Simulation summary

crystal	symmetry	functional	result
V5Si3	I4/mcm	r2SCAN, with independent particles	thin-film extinction coefficient (k) at λ = 193 nm 1.93; n (film, λ = 193 nm) 2.26
cubic CdTe	-	r2SCAN with the gap of HSE06, with independent particles	thin-film extinction coefficient (k) at λ = 193 nm 1.95; n (film, λ = 193 nm) 2.01; thickness giving an optical density (OD) of 3 at a wavelength of 193 nm 54 nm
MnCo₅Ga₂	#123	r2SCAN, with independent particles	thin-film extinction coefficient (k) at λ = 193 nm 1.70; n (film, λ = 193 nm) 1.75
YFe₂Ge₂	#139	r2SCAN, with independent particles	thin-film extinction coefficient (k) at λ = 193 nm 2.24; n (film, λ = 193 nm) 1.79; thickness giving an optical density (OD) of 3 at a wavelength of 193 nm 48 nm
NpIr₂	#227	r2SCAN, with independent particles	thin-film extinction coefficient (k) at λ = 193 nm 2.28; n (film, λ = 193 nm) 1.43
Sc2CuSi3	P6/mmm	r2SCAN, with independent particles	thin-film extinction coefficient (k) at λ = 193 nm 2.61; n (film, λ = 193 nm) 1.56
Ba₂Sn₂Bi	#127	r2SCAN+rVV10, with independent particles	thin-film extinction coefficient (k) at λ = 193 nm 1.81; n (film, λ = 193 nm) 0.98
CuAlCl₄	#112	r2SCAN with the gap of HSE06, with independent particles	thin-film extinction coefficient (k) at λ = 193 nm 0.29; n (film, λ = 193 nm) 1.98
BiPd₂O₄	#2	r2SCAN, with independent particles	thin-film extinction coefficient (k) at λ = 193 nm 1.88; n (film, λ = 193 nm) 1.71; thickness giving an optical density (OD) of 3 at a wavelength of 193 nm 57 nm
MgFeAl₅	#123	r2SCAN, with independent particles	thin-film extinction coefficient (k) at λ = 193 nm 2.27; n (film, λ = 193 nm) 0.54
BiInO4	Cmmm	r2SCAN, with independent particles	thin-film extinction coefficient (k) at λ = 193 nm 0.69; n (film, λ = 193 nm) 2.15; thickness giving an optical density (OD) of 3 at a wavelength of 193 nm 151 nm
Sc2SiS	I41/amd	r2SCAN, with independent particles	thin-film extinction coefficient (k) at λ = 193 nm 1.57; n (film, λ = 193 nm) 1.80
Mn5Ge3	P63/mcm	r2SCAN+rVV10, with independent particles	thin-film extinction coefficient (k) at λ = 193 nm 2.13; n (film, λ = 193 nm) 2.05; thickness giving an optical density (OD) of 3 at a wavelength of 193 nm 49 nm
Sc₃Bi₂Te	#12	r2SCAN, with independent particles	thin-film extinction coefficient (k) at λ = 193 nm 1.95; n (film, λ = 193 nm) 1.56
Ho₆RuO₁₂	#148	r2SCAN with the gap of HSE06, with independent particles	thin-film extinction coefficient (k) at λ = 193 nm 0.57; n (film, λ = 193 nm) 2.25
SnV₆O₁₂	#148	r2SCAN, with independent particles	thin-film extinction coefficient (k) at λ = 193 nm 1.53; n (film, λ = 193 nm) 2.52